Calculated properties

## O3RuTi [R3c]
PBE results
formation energy: -1.98 eV/atom